Calculations on trigonal YInScN3 (space group P3m1) with GGA-PBEsol yield an elastic stiffness coefficient c33 of 344.2 GPa, an elastic stiffness coefficient c44 of 88.27 GPa, a polycrystalline Poisson's ratio ν (Hill average) of 0.261, an aggregate compressional wave velocity V_P of 7.145 km/s, a transverse wave speed c_T in a polycrystalline solid of 4.062 km/s and a Debye temperature from elastic constants of 577.3 K.
With GGA-PBEsol, we obtain for rhombohedral MoNbTaC2 (space group R3m) an elastic stiffness coefficient c33 of 481.7 GPa, an elastic stiffness coefficient c44 of 142.3 GPa, a free-carrier plasma energy averaged over all directions of 5.640 eV, an intraband plasma energy for polarisation parallel to the basal plane of 5.255 eV, a c-axis Drude plasma frequency of 6.341 eV and a directionally averaged resistivity–mean free path product of 8.732 10⁻¹⁶ Ω m².
Calculations on alpha-Zr2N2S with GGA-PBEsol yield an elastic stiffness coefficient c33 of 261.1 GPa, an elastic stiffness coefficient c44 of 101.3 GPa, a polycrystalline Poisson's ratio ν (Hill average) of 0.287, an aggregate compressional wave velocity V_P of 7.066 km/s, a transverse wave speed c_T in a polycrystalline solid of 3.863 km/s and a Debye temperature from elastic constants of 529.3 K.
Calculations on hexagonal LaBr3 (space group P6_3/m) (using the LaCl3 cell parameters) with RPBE yield an elastic stiffness coefficient c33 of 79.64 GPa, an elastic stiffness coefficient c44 of 33.84 GPa, a polycrystalline Poisson's ratio ν (Hill average) of 0.336, an aggregate compressional wave velocity V_P of 3.762 km/s, a transverse wave speed c_T in a polycrystalline solid of 1.868 km/s and a Debye temperature from elastic constants of 203.7 K.